Simulation summary

r²SCAN predicts that a sheet of MoTe2 (two layers, parallel, Te over Te) has an electron affinity (EA) of 3.8 eV. r2SCAN+rVV10 predicts that CuAu-ordered Ga2SbAs (P-4m2) (1 + 1 superlattice) has a theoretical electronic band gap of 0.3 eV. Measurements on GaAs0.5Sb0.5 (alloy, F-43m) find a band gap of 0.81 eV.